Computed values

Formula; Case; Theory; Remark; Reaction energy ΔE for taking up the ligand [eV]
ZnF2 (110); reaction Zn* + F* + HBr(g) → ZnBr* + HF(g) at a top Zn atom (originally bonded to 5 F), A = 1.65 nm² per surface cell; rev-vdW-DF2//r2SCAN+rVV10; not checked against measurements; -0.44
LaF3 (0001); reaction La* + F* + Zn(C2H5)2(g) → La(C2H5)* + ZnF(C2H5)(g) at a top La atom (originally bonded to 9 F), A = 1.33 nm² per surface cell; RPBE//r2SCAN+rVV10; not checked against measurements; 2.01
fluorinated α-Al2O3(0001), θ(F) = 15.3 nm⁻²; reaction Al* + F* + Zn(C2H5)2(g) → Al(C2H5)* + ZnF(C2H5)(g) at a top Al atom (originally bonded to 3 O and 3 F), A = 1.37 nm² per surface cell; r2SCAN+rVV10; not checked against measurements; 1.95
5-fold site on the GaF3(01-12) surface; reaction Ga* + F* + H(Me2amd)(g) → Ga(Me2amd)* + HF(g) (Me2amd = N,N'-dimethylacetamidinate) at a top Ga atom (originally bonded to 5 F), A = 2.01 nm² per surface cell; ωB97M-V//r2SCAN+rVV10; not checked against measurements; -1.61
fluorinated hexagonal wurtzite (P6_3mc) ZnO(10-10) with 11.9 F/nm²; reaction Zn(CF3COO)* + F* + CF3COOH(g) → Zn(CF3COO)2* + HF(g) at a top Zn atom (originally bonded to 4 F and 1 O), A = 1.34 nm² per surface cell; ωB97M-V//r2SCAN+rVV10; "not checked against measurements; the surface is metastable, as it has a lower form"; -1.04
β-ZrF4(100) with one added ZrF4 unit; reaction Zr* + F* + HNMe2(g) → Zr(NMe2)* + HF(g) at the added Zr atom (originally bonded to 6 F), 1.54 nm² cell; HSE06-D3(BJ)//r2SCAN+rVV10; not checked against measurements; 0.69
chlorinated monoclinic HfO2(-111) surface at a Cl coverage of 9.2 nm⁻²; reaction Hf* + Cl* + CH4(g) → Hf(CH3)* + HCl(g) at a top Hf atom (originally bonded to 4 O and 3 Cl), A = 1.31 nm² per surface cell; r2SCAN+rVV10; "not checked against measurements; includes the strain of a crowded layer; may include a rearrangement of the surface"; 1.94
(101) surface of α-cristobalite SiO2 with 4.9 F/nm²; reaction Si* + F* + Hhfac(g) → Si(hfac)* + HF(g) at a top Si atom (originally bonded to 3 O and 1 F), A = 1.63 nm² per surface cell; ωB97M-V//r2SCAN+rVV10; not checked against measurements; 0.48